Computed values

| Compound | System | Theory | Remark | Result |
|---|---|---|---|---|
| HF-induced splitting of SiH₂(GeH₃)-GeH₃ (SiGe model cluster) at its Si–Ge bond with H₃O⁺ as co-reactant under aqueous conditions | associative reaction path, 1 M etchant as a preformed complex, 3 added explicit waters | PBE0-D3(BJ)/SMD//B3LYP-D4 | this method missed its lab check; the change with temperature is unreliable; ωB97M-V's barriers for Ge and SiGe are far above those from measured etch rates | log10 of the per-bond transition state theory rate in s⁻¹ at 80 °C with 1 M preformed etchant complex -9.3 |
| aqueous HF-assisted H₂O₂ oxidation of the Ge-H bond of GeH₂(SiH₃)-H, a cluster model for SiGe | 3 more explicit waters, c(etchant) = 1 mol/L, etchant preassembled, oxidation in one step | ωB97M-V/C-PCM//B3LYP-D4 | this method missed its lab check; the change with temperature is unreliable; B3LYP-D4 and ωB97M-V disagree, so the saddle may be misplaced; probably too high, as this functional overestimates saddles with a long O-O bond; ωB97M-V's barriers for Ge and SiGe are far above those from measured etch rates | log10 of the per-bond transition state theory rate in s⁻¹ at 80 °C with 1 M preformed etchant complex -12.3 |
| the aqueous cleavage of the Si-O bond of Si(OH)3-OH by water | no further explicit waters, etchant at 1 mol/L, associative path | ωB97M-V/C-PCM//B3LYP-D4 | this method missed its lab check; the change with temperature is unreliable | per-bond log10 TST rate (rate in s⁻¹) in water alone at T = 80 °C -8.5; per-bond log10 TST rate (rate in s⁻¹) in water alone at T = 160 °C -5.5 |
| cleavage of the Ga–O bond in the Ga(OH)₂(H₂O)–OZn(OH)(H₂O)₂ cluster (a model of In, Ga, Zn or Sn oxide, e.g. IGZO or ITO) by aqueous H₃PO₄ | 3 additional explicit water molecules, 1 M etchant, direct pathway without adduct formation | ωB97M-V/C-PCM//B3LYP-D4 | this method missed its lab check; the change with temperature is unreliable; another path, with a much lower barrier, may be taken instead; the metal has fewer neighbors than in many solids, so may react far more easily than its film; the metal may hold too few waters; ωB97M-V's barriers on metals are below measured ones; forms with a further bridge, which can be much lower, were left out | log10 of the Eyring rate constant per bond (s⁻¹) at 80 °C and 1 M etchant 5.9; log10 of the Eyring rate constant per bond (s⁻¹) at 160 °C and 1 M etchant 7.2 |